Computed values

Formula  Symmetry  Case  observed  Functional  Result
Co24Pt5  I-43m  -  -  r2SCAN  magnetic moment 1.61 μ_B/atom
InSb4Te7  P-3m1  -  -  r2SCAN+rVV10  spectral width of the hyperbolic region 0.00 eV; chroma 4; L* value 86; color coordinate a* -1; CIE 1976 colour parameter b* -4; lowest principal plasma energy 0.89 eV
Al2CO  R-3m  -  -  Boltzmann equation in r2SCAN  fractional contribution of intermode tunnelling to κ_ph at T = 300 K from the phonon Boltzmann equation in r2SCAN 2.80 %; κ_L,max/κ_L,min at 300 K (r2SCAN, BTE) 1.24; minimum principal component of κ_ph(300 K) from the BTE at the r²SCAN level 14.71 W/m·K; average frequency-normalised phonon linewidth at 300 K (Boltzmann transport, r2SCAN) 1.44 %; average lattice thermal conductivity at 300 K from the Boltzmann transport equation with r2SCAN 15.89 W/m·K
HoNiCu4  Cmmm, no. 65  (131)-oriented surface, no spin  -  r2SCAN  vacuum work function 4.06 eV
HfZrC  C2/m, no. 12  (31-1)-oriented surface  -  r2SCAN  surface formation energy 1.88 J m⁻²
α-MnMoO4  C2/m  -  -  r2SCAN+U+rVV10  largest local moment 4.15 μ_B; magnetisation μ_0M 0.00 T; energetic preference for ferromagnetism over the lowest-lying alternative ordering -5 meV per magnetic atom
Sc2O2Se  P-3m1, no. 164  -  -  r2SCAN  electronic contribution to the dielectric constant from r2SCAN 6.49
ordered CuIn0.5Al0.5Se1.5S0.5  P1, no. 1  -  -  DD-r2SCANH with spin-orbit coupling  theoretical energy band gap 1.61 eV
V-phase Sc2AlSi2  -  (211)-oriented surface  -  r2SCAN+rVV10  surface formation energy 1.55 J m⁻²
Bi2OS2  C2/m, no. 12  -  -  r2SCAN+rVV10  cell volume per atom 23.3 Å³/atom
SmBiTe3  R3m, no. 160  -  -  r2SCAN+D4  r2SCAN phonon thermal conductivity in the a direction at 300 K from Boltzmann transport theory 2.49 W/m·K; lattice thermal conductivity along the b axis at 300 K (BTE, r2SCAN) 2.49 W/m·K; c-axis lattice thermal conductivity at 300 K from the Boltzmann transport equation with r2SCAN 0.68 W/m·K; relative weight of four-phonon processes in the scattering of heat-conducting phonons at 300 K (r2SCAN Boltzmann transport) 7.2 %; Λ at κ_cum/κ_L = 0.5 (r2SCAN phonon BTE, 300 K) 37.8 nm; lattice contribution to the thermal conductivity at 300 K (directional average, single isotope per element, r2SCAN + BTE) 1.90 W/m·K
GaAl3Sb4  P-43m  -  -  HSE06 with spin-orbit coupling  theoretical energy band gap 0.90 eV
β-niobium oxynitride  -  temperature: 300  -  Boltzmann equation in the hybrid HSE06  average lattice thermal conductivity at 300 K from the Boltzmann transport equation (HSE06) 20.57 W/m·K; phonon thermal conductivity κ_ph in the direction where it is lowest, from the Boltzmann equation with HSE06 at 300 K 19.74 W/m·K; ratio of largest to smallest principal lattice thermal conductivity at 300 K from the phonon Boltzmann equation at the HSE06 level 1.07; average phonon linewidth-to-frequency ratio at 300 K from the Boltzmann transport equation with HSE06 0.99 %; ratio of coherences' conductivity κ_C to total lattice thermal conductivity at 300 K (Boltzmann equation, HSE06) 1.85 %
ZrOTe  P4/nmm, no. 129  -  -  r2SCAN+rVV10  exfoliation energy (E_exf) 21.8 meV/Å²
tetraindium triselenide  Pnnm, no. 58  temperature: 600, carriers: electrons, doping: 19  -  phonons at Γ and the response to a field (r2SCAN+rVV10)  static permittivity entered in the AMSET transport calculation 27.3; effective polar optical phonon energy ħω_po 15 meV
Zn2Ti3O8  P63mc, no. 186  -  ZnTi1.5O4 (alloy, spinel, Fd-3m): density 4.52 g/cm³ (X-ray density)  r2SCANh  theoretical E_g^dir 3.77 eV; D_calc 4.75 g/cm3; energy above the lowest-energy combination of other phases 43 meV atom⁻¹